At the r2SCAN ΔSCF on r2SCAN+rVV10 geometries level, a C atom (bonded to 2 H, N and C; one of 2 alike) of intact adsorbed trimethyl(pyrrolidino)silane on hydroxylated monoclinic HfO2(-111) surface (2.3 terminal OH/nm², 2.3 bridging OH/nm²) (coverage 0.76 per nm²) (remark: not checked against measurements) shows a core-level C 1s binding-energy shift (relative to C bonded to 2 H, N and C in gaseous SiMe3(NC4H8)) of -0.35 eV, an initial-state part of the C 1s shift (relative to C bonded to 2 H, N and C in gaseous SiMe3(NC4H8)) of 0.88 eV and a final-state (screening) part of the C 1s shift (relative to C bonded to 2 H, N and C in gaseous SiMe3(NC4H8)) of -1.23 eV.
At the PBEsol ΔSCF on r2SCAN+rVV10 geometries level, a C atom (in C8H19N2OW; bonded to 3 H and C; one of 6 alike) of the adsorbed product of the step O-W(NtBu)2(NMe2)* + H2O → O-W(NtBu)2(OH)* + HNMe2 (earlier: W(NtBu)2(NMe2)2 binds at O-H and loses NMe2 as HNMe2) on OH-terminated α-cristobalite SiO2(101) bearing 4.9 single Si–OH groups per square nanometer (coverage 0.61 per nm²) (remark: not checked against measurements; the product may have lower forms) shows a core-level C 1s binding-energy shift (relative to C bonded to 3 H and C in gaseous W(NtBu)2(NMe2)2) of 0.04 eV.
At the PBEsol ΔSCF on r2SCAN+rVV10 geometries level, a C atom (in C4H10Ga; bonded to 3 H and C; one of 2 alike) of reacted GaEt3 (split into C4H10ClGa (with Cl from the slab, with no bond to the surface) and C2H5 (on Si)) on chlorine-passivated Si(100)-2×1 surface with a single Cl on every dimer atom (coverage 0.85 per nm²) (remark: not checked against measurements; other products may be lower) shows a carbon 1s core-electron binding energy shift (ΔCEBE) relative to the C site bonded to 3 H and one C in gaseous Ga(C2H5)3 of -0.84 eV.
At the PBEsol ΔSCF on r2SCAN+rVV10 geometries level, a C atom (bonded to O and 2 C) of intact adsorbed hexafluoroacetylacetone (enol) on InGaZnO4 (amorphous, 6.9 surface OH per nm²) (coverage 0.86 per nm²) (remark: not checked against measurements; one small patch, and a learned potential made the glass; the surface is metastable, as it has a lower form; at best metastable, as a reacted form is lower; a bond of the surface opens) shows a XPS chemical shift of C 1s referenced to C bound to O and 2 C in gaseous Hhfac, with bond lengths to heavy atoms of 1.31, 1.36 and 1.52 Å of -2.77 eV.